Relaxed structures from a DFT study of C on Se's site in MgZnSe2 (P-4m2)

They can include metastable forms and reference structures, such as a clean host or a free molecule. Learned potentials proposed many of the starting structures, and made any amorphous part.

A periodic cell (CMg12Se23Zn12, charge +4), relaxed in HSE06 with forces of up to 0.23 eV/Å left:
48
Lattice="-4.0806 -8.1612 -5.8158 4.0806 -8.1612 5.8158 -8.1612 4.0806 5.8158" pbc="T T T"
Zn -2.1 -10.152 -2.847
Zn -6.675 -6.093 -2.527
Zn -1.901 -6.131 -2.238
Se -2.066 -12.253 -1.569
Se -6.16 -8.156 -1.479
Se -6.097 -4.057 -1.411
Se -2.085 -8.247 -1.291
Se -2.032 -3.984 -1.335
Mg -8.256 -4.182 -0.122
Mg -0.206 -12.264 0.049
Mg -4.204 -8.155 0.115
Mg -8.173 -8.14 0.075
Mg -0.056 -8.2 0.242
Mg -4.076 -4.183 0.155
Mg 0.025 -3.913 0.188
Se -9.309 -1.973 1.194
Se -4.056 -10.224 1.548
Se 0.029 -1.736 1.54
Se 0.03 -10.342 1.62
Se -8.233 -6.054 1.565
Se -0.023 -6.054 1.554
Se -4.078 -2.072 1.55
Se -4.083 -6.194 1.697
Zn -6.17 -10.654 2.578
Zn -6.164 -5.616 2.644
Zn -2.037 -10.225 2.94
Zn 1.998 -6.162 2.909
Zn -2.003 -2.003 2.887
Zn -1.967 -6.069 3.022
Zn -5.597 -2.022 3.366
Se -6.113 -12.472 4.137
Se -1.906 -8.192 4.282
Se 2.122 -8.144 4.323
Se -2.057 -4.006 4.309
Se -6.131 -8.664 4.446
Se -6.231 -4.06 4.428
Se -6.166 0.031 4.373
Mg -8.022 -12.022 5.696
Mg -3.905 -8.144 5.719
Mg 0.101 -8.219 5.829
Mg -4.077 -4.155 5.818
Mg -0.008 -4.049 5.774
C -6.679 -9.704 5.894
Se -4.138 -6.234 7.285
Se 0.009 -6.129 7.256
Se -4.156 -2.081 7.289
Zn -2.066 -6.316 8.561
Zn -6.075 -6.115 8.777

A periodic cell (CMg12Se23Zn12, charge +4), relaxed in DD-RSH-CAM with forces of up to 0.14 eV/Å left:
48
Lattice="-4.0806 -8.1612 -5.8158 4.0806 -8.1612 5.8158 -8.1612 4.0806 5.8158" pbc="T T T"
Zn -6.249 -5.806 -2.893
Se -3.203 -7.583 -2.285
C -4.983 -7.249 -2.31
Se -2.054 -12.261 -1.531
Se -6.127 -3.987 -1.38
Se -2.057 -3.856 -1.44
Se -5.956 -8.521 -1.346
Mg -4.073 -12.234 0
Mg -8.218 -8.023 -0.042
Mg -8.219 -4.011 0.034
Mg -4.084 -4.067 0.064
Mg -3.948 -8.244 0.259
Se 0.002 -2.076 1.416
Se -3.98 -6.115 1.507
Se 0.006 -6.073 1.489
Se -8.074 -6.046 1.525
Se -8.086 -1.962 1.495
Se -4.053 -2.019 1.527
Se -3.973 -10.297 1.577
Se -0.019 -10.32 1.555
Zn -10.169 -6.554 2.543
Zn -2.019 -2.374 2.742
Zn -6.115 -10.168 2.801
Zn -5.987 -6.138 2.907
Zn -6.055 -1.98 2.944
Zn -9.897 -1.577 2.922
Zn -2.032 -10.155 3.029
Zn -1.985 -6.175 2.951
Se -6.051 -12.165 4.236
Se 2.012 -8.056 4.216
Se -6.094 0.099 4.234
Se -5.971 -8.188 4.254
Se -1.997 -4.156 4.325
Se -6.143 -4.075 4.252
Se -1.954 -8.144 4.357
Mg -8.071 -7.696 5.38
Mg -4.068 -4.023 5.737
Mg -8.103 -0.053 5.722
Mg 0.076 -8.169 5.83
Mg -3.986 -8.061 5.823
Mg -7.667 -4.117 6.192
Se -4.027 -1.946 7.194
Se 0.071 -6.112 7.293
Se -4.057 -6.017 7.29
Zn -2.002 -6.035 8.643
Zn -6.035 -1.992 8.603
Zn -6.066 -6.018 8.662
Mg -4.064 -4.485 11.205

A periodic cell (CMg12Se23Zn12, charge +3, net moment 1 μB), relaxed in DD-RSH-CAM:
48
Lattice="-4.0806 -8.1612 -5.8158 4.0806 -8.1612 5.8158 -8.1612 4.0806 5.8158" pbc="T T T"
Zn -6.024 -5.919 -2.897
C -4.786 -7.402 -2.456
Se -2.945 -7.852 -2.143
Se -2.132 -12.112 -1.621
Se -2.068 -3.944 -1.537
Se -5.912 -8.564 -1.399
Se -6.098 -4.036 -1.424
Mg -4.064 -12.247 0.023
Mg -8.129 -8.002 -0.034
Mg -4.058 -4.094 0.029
Mg -8.167 -4.027 0.022
Mg -3.986 -8.223 0.248
Se -0.133 -2.112 1.32
Se -0.027 -10.3 1.539
Se -4.042 -6.107 1.53
Se -0.048 -6.043 1.472
Se -8.059 -1.961 1.469
Se -4.052 -2.047 1.488
Se -3.997 -10.284 1.593
Se -8.166 -6.027 1.556
Zn -10.358 -6.135 2.631
Zn -6.123 -10.166 2.834
Zn -2.059 -2.334 2.822
Zn -6.068 -6.103 2.902
Zn -6.031 -1.974 2.911
Zn -2.042 -10.178 3.031
Zn -2.033 -6.186 2.955
Zn -9.828 -1.806 3.01
Se 1.974 -8.024 4.164
Se -6.037 0.082 4.247
Se -6.071 -12.16 4.285
Se -6.016 -8.16 4.275
Se -6.152 -4.049 4.279
Se -1.97 -8.16 4.367
Se -2.01 -4.194 4.352
Mg -8.154 -7.656 5.338
Mg -8.11 -0.049 5.658
Mg 0.076 -8.149 5.846
Mg -4.013 -8.041 5.832
Mg -4.07 -4.015 5.772
Mg -7.729 -4.085 6.181
Se -4.039 -1.929 7.219
Se 0.172 -6.112 7.348
Se -4.012 -6.013 7.324
Zn -6.085 -1.893 8.586
Zn -6.058 -6.035 8.651
Zn -1.93 -6.036 8.678
Mg -4.13 -4.422 11.233

A periodic cell (CMg12Se23Zn12, charge +2, net moment 2 μB), relaxed in DD-RSH-CAM with forces of up to 0.16 eV/Å left:
48
Lattice="-4.0806 -8.1612 -5.8158 4.0806 -8.1612 5.8158 -8.1612 4.0806 5.8158" pbc="T T T"
Zn -6.17 -6.069 -3.235
Se -6.063 -4.14 -1.664
Se -6.077 -8.017 -1.648
Se -2.007 -4.113 -1.46
Se -1.985 -8.189 -1.411
Se -1.86 -13.069 -0.758
Mg -8.084 -4.13 -0.122
Mg -0.179 -16.064 0.005
Mg -4.147 -8.112 -0.015
Mg -4.116 -4.116 -0.02
Mg 0.044 -3.972 0.077
C -1.064 -14.007 0.642
Se -8.067 -2.077 1.426
Se -4.092 -10.164 1.48
Se -8.056 -6.131 1.469
Se -4.065 -6.113 1.517
Se 0.046 -6.044 1.549
Se -4.03 -2.068 1.475
Se -0.006 -1.842 1.486
Se 0.008 -10.176 1.563
Zn -10.118 -5.607 2.525
Zn -6.099 -10.205 2.926
Zn -2.077 -10.187 2.903
Zn -2.028 -6.101 2.909
Zn -6.024 -2.024 2.886
Zn -2.037 -1.973 2.934
Zn -6.058 -6.075 2.966
Zn -9.557 -2.061 3.283
Se 1.957 -8.335 4.311
Se -6.052 -8.156 4.322
Se -2.053 -8.153 4.266
Se -6.088 -4.035 4.327
Se -1.978 -4.036 4.276
Se -6.146 -0.019 4.341
Se -6.205 -12.158 4.431
Mg -4.037 0.012 5.724
Mg -0.085 -8.178 5.821
Mg -4.014 -8.113 5.826
Mg -4.022 -4.044 5.801
Mg -8.055 -4.056 5.899
Mg -7.848 -8.106 6.01
Mg -0.167 -4.132 6.004
Se -4.093 -6.082 7.319
Se -4.04 -1.995 7.319
Se -0.238 -6.194 7.394
Zn -6.063 -2.362 8.621
Zn -6.086 -6.215 8.707
Zn -2.192 -6.084 8.883

A periodic cell (CMg12Se23Zn12, charge +1, net moment 1 μB), relaxed in DD-RSH-CAM with forces of up to 0.20 eV/Å left:
48
Lattice="-4.0806 -8.1612 -5.8158 4.0806 -8.1612 5.8158 -8.1612 4.0806 5.8158" pbc="T T T"
Se -6.099 -7.958 -1.658
Se -6.08 -4.124 -1.638
Se -1.978 -8.177 -1.395
Se -2.014 -4.103 -1.449
Se -1.936 -13.089 -0.731
Mg -8.094 -4.138 -0.124
Mg -0.129 -15.929 -0.006
Mg -4.175 -8.105 -0.033
Mg -4.132 -4.099 -0.016
Mg 0.029 -3.974 0.116
C -1.012 -14.065 0.681
Se -8.072 -2.077 1.431
Se -0.004 -10.289 1.489
Se -4.084 -10.159 1.455
Se -8.072 -6.135 1.48
Se -4.063 -6.106 1.517
Se -4.029 -2.048 1.478
Se -0.004 -1.802 1.465
Se 0.073 -6.062 1.571
Zn -2.053 -14.121 2.433
Zn -10.137 -5.618 2.549
Zn -6.086 -10.219 2.897
Zn -2.059 -10.201 2.886
Zn -2.013 -6.083 2.91
Zn -6.022 -2.018 2.893
Zn -2.025 -1.921 2.948
Zn -6.06 -6.085 2.97
Zn -9.571 -2.051 3.289
Se 1.994 -8.359 4.312
Se -6.043 -8.172 4.304
Se -2.011 -8.155 4.251
Se -6.092 -4.041 4.329
Se -1.997 -4.009 4.276
Se -6.184 -12.181 4.399
Se -6.166 -0.028 4.369
Mg -4.027 0.002 5.725
Mg -3.992 -8.126 5.79
Mg -0.033 -8.134 5.826
Mg -4.028 -4.051 5.819
Mg -8.042 -4.088 5.935
Mg -7.834 -8.326 6.012
Mg -0.143 -4.154 5.98
Se -4.131 -6.115 7.304
Se -4.052 -2.002 7.326
Se -0.3 -6.187 7.415
Zn -6.14 -6.208 8.682
Zn -6.04 -2.251 8.771
Zn -2.23 -6.106 8.875

A periodic cell (CMg12Se23Zn12, net moment 2 μB), relaxed in DD-RSH-CAM:
48
Lattice="-4.0806 -8.1612 -5.8158 4.0806 -8.1612 5.8158 -8.1612 4.0806 5.8158" pbc="T T T"
Mg -4.056 -7.998 -5.614
Zn -5.941 -6.116 -3.206
Se -6.099 -8.099 -1.617
Se -2.058 -8.119 -1.583
Se -6.092 -4.148 -1.613
Se -2.058 -4.146 -1.582
Se -1.987 -12.266 -1.415
Mg -4.092 -8.157 -0.055
Mg -8.118 -8.149 -0.055
Mg -0.035 -8.169 -0.027
Mg -8.102 -4.117 -0.048
Mg -4.089 -4.11 -0.045
Mg 0.002 -12.404 0.211
Se -4.095 -10.176 1.503
Se 0.02 -10.223 1.528
Se -8.151 -6.142 1.505
Se -4.111 -6.143 1.504
Se 0.014 -6.119 1.508
Se -8.16 -2.07 1.461
Se -4.092 -2.062 1.475
Se 0.018 -2.021 1.512
C 0.015 -14.286 1.666
Zn -10.362 -2.058 2.628
Zn -6.122 -10.191 2.934
Zn -2.044 -10.205 2.911
Zn -6.141 -6.154 2.947
Zn -10.173 -6.149 2.947
Zn -2.051 -6.118 2.881
Zn -6.137 -2.056 2.893
Zn -2.051 -2.033 2.893
Zn 2.067 -10.177 2.973
Se -2.044 -8.154 4.296
Se -6.129 -4.088 4.318
Se -2.05 -4.075 4.29
Se -6.116 -0.009 4.298
Se -6.158 -12.202 4.39
Se -6.174 -8.193 4.405
Se 2.105 -8.117 4.401
Mg -4.067 -8.151 5.831
Mg -0.013 -8.148 5.821
Mg -4.082 -4.07 5.822
Mg -0.022 -4.068 5.814
Mg -8.183 0.002 5.777
Se -4.07 -6.1 7.348
Se -0.012 -6.102 7.323
Se -4.066 -2.015 7.312
Zn -6.102 -2.028 8.742
Zn -2.042 -6.089 8.773

A periodic cell (CMg12Se23Zn12, charge -1, net moment 1 μB), relaxed in DD-RSH-CAM with forces of up to 0.20 eV/Å left:
48
Lattice="-4.0806 -8.1612 -5.8158 4.0806 -8.1612 5.8158 -8.1612 4.0806 5.8158" pbc="T T T"
Zn -5.727 -6.107 -3.12
Zn -2.428 -6.129 -3.122
Zn -2.058 -10.2 -2.886
Se -6.1 -8.114 -1.553
Se -2.001 -12.261 -1.476
Se -2.054 -8.13 -1.539
Se -6.107 -4.124 -1.54
Se -2.058 -4.12 -1.539
Mg -4.082 -8.176 -0.024
Mg -0.027 -8.225 -0.009
Mg -8.133 -8.146 -0.036
Mg -8.144 -4.07 -0.018
Mg -4.086 -4.07 -0.015
Mg -0.027 -4.02 -0.015
Mg 0.007 -15.932 0.152
Mg -0.002 -12.632 0.157
Se 0.024 -10.337 1.465
Se -4.063 -10.204 1.507
Se -8.169 -6.125 1.505
Se -4.101 -6.13 1.511
Se -0.001 -6.122 1.472
Se -8.235 -2.055 1.523
Se -4.099 -2.036 1.513
Se 0.006 -1.907 1.459
C 0.001 -14.284 1.563
Zn -6.098 -10.203 2.922
Zn -1.995 -10.235 2.909
Zn 2.044 -10.205 2.938
Zn -6.146 -6.153 2.936
Zn -2.041 -6.125 2.89
Zn 2.033 -6.119 2.908
Zn -6.181 -2.041 2.889
Zn -2.018 -2.004 2.896
Se -2.028 -8.168 4.302
Se 2.079 -8.139 4.342
Se -6.124 -4.088 4.316
Se -2.023 -4.072 4.291
Se -6.127 0.004 4.31
Se -6.157 -12.216 4.352
Se -6.157 -8.19 4.361
Mg -4.076 -8.19 5.828
Mg 0.012 -8.126 5.835
Mg -4.068 -4.08 5.812
Mg 0.015 -4.109 5.826
Se -4.06 -6.119 7.326
Se -4.067 -2.027 7.309
Se 0.066 -6.111 7.367
Zn -2.002 -6.093 8.735

A periodic cell (CMg12Se23Zn12, charge -2), relaxed in DD-RSH-CAM:
48
Lattice="-4.0806 -8.1612 -5.8158 4.0806 -8.1612 5.8158 -8.1612 4.0806 5.8158" pbc="T T T"
Zn -5.655 -6.114 -3.259
Zn -2.519 -6.132 -3.245
Zn -2.062 -10.198 -2.872
Se -1.989 -12.236 -1.464
Se -6.109 -8.118 -1.544
Se -2.047 -8.118 -1.546
Se -6.117 -4.128 -1.543
Se -2.05 -4.129 -1.546
Mg -4.048 -12.269 0.02
Mg -8.126 -8.153 -0.028
Mg -4.077 -8.181 -0.04
Mg -0.032 -8.185 -0.022
Mg -8.146 -4.059 -0.029
Mg -4.083 -4.067 -0.046
Mg -0.035 -4.054 -0.025
Mg 0.003 -15.99 0.259
Mg 0.005 -12.572 0.262
C -0.002 -14.282 1.408
Se -4.077 -10.198 1.521
Se 0.016 -10.231 1.481
Se -8.167 -6.118 1.5
Se -4.087 -6.124 1.497
Se 0.015 -6.12 1.498
Se -8.218 -2.055 1.521
Se -4.081 -2.043 1.509
Se 0.007 -2.01 1.479
Zn -1.998 -10.237 2.924
Zn -6.134 -6.152 2.921
Zn -2.038 -6.125 2.896
Zn -6.167 -2.038 2.87
Zn -2.006 -2.006 2.918
Zn -6.111 -10.208 2.962
Zn 2.021 -10.205 2.957
Zn 2.045 -6.117 2.962
Se -2.036 -8.16 4.318
Se -6.114 -4.081 4.309
Se -2.027 -4.082 4.314
Se -6.12 -0.007 4.31
Se -6.169 -12.244 4.355
Se -6.163 -8.16 4.352
Se 2.087 -8.159 4.353
Mg -4.097 -8.192 5.83
Mg 0.024 -8.126 5.833
Mg -4.075 -4.084 5.829
Se -4.073 -6.125 7.333
Se -4.074 -2.03 7.325
Se 0.05 -6.116 7.365
Zn -2.005 -6.092 8.735

A periodic cell (CMg12Se23Zn12, charge +4), relaxed in DD-RSH-CAM with forces of up to 0.27 eV/Å left:
48
Lattice="-4.0806 -8.1612 -5.8158 4.0806 -8.1612 5.8158 -8.1612 4.0806 5.8158" pbc="T T T"
Zn -2.098 -10.152 -2.845
Zn -6.671 -6.092 -2.526
Zn -1.896 -6.131 -2.238
Se -2.069 -12.258 -1.555
Se -6.161 -8.159 -1.461
Se -6.1 -4.053 -1.388
Se -2.086 -8.252 -1.274
Se -2.033 -3.979 -1.318
Mg -8.259 -4.178 -0.117
Mg -0.203 -12.257 0.036
Mg -4.202 -8.159 0.116
Mg -8.174 -8.141 0.078
Mg -0.057 -8.203 0.242
Mg -4.074 -4.179 0.156
Mg 0.025 -3.91 0.187
Se -9.304 -1.974 1.179
Se -4.052 -10.224 1.535
Se -8.236 -6.056 1.548
Se -0.027 -6.053 1.534
Se -4.087 -2.071 1.538
Se 0.03 -1.737 1.528
Se 0.034 -10.347 1.603
Se -4.079 -6.195 1.68
Zn -6.171 -10.649 2.573
Zn -6.166 -5.627 2.648
Zn -2.034 -10.227 2.94
Zn 1.994 -6.162 2.903
Zn -2.006 -2.003 2.885
Zn -1.967 -6.07 3.021
Zn -5.602 -2.023 3.371
Se -6.111 -12.466 4.149
Se -1.905 -8.194 4.298
Se 2.122 -8.138 4.34
Se -2.06 -4.006 4.324
Se -6.235 -4.072 4.444
Se -6.165 0.039 4.391
Se -6.128 -8.652 4.455
Mg -8.021 -12.035 5.694
Mg -3.901 -8.145 5.724
Mg 0.101 -8.219 5.83
Mg -4.081 -4.156 5.816
Mg -0.009 -4.048 5.775
C -6.672 -9.702 5.879
Se 0.016 -6.127 7.241
Se -4.142 -6.231 7.267
Se -4.162 -2.082 7.27
Zn -2.067 -6.315 8.556
Zn -6.073 -6.113 8.781
